Compound & Space group & Theory & Result \\
\hline
cubic Ca4Ru6O19 & I23 & r2SCAN & net moment 0.00 μB/atom \\
kotulskite (PdTe) & P63/mmc & r2SCAN & shear modulus 19 GPa; Young's modulus 54 GPa \\
orthorhombic Zr3Fe4Ge4 & Immm & r2SCAN & shear modulus 74 GPa; Young's modulus 190 GPa \\
LiBiSiO4 & Pnma & r2SCAN & net moment 0.00 μB/atom \\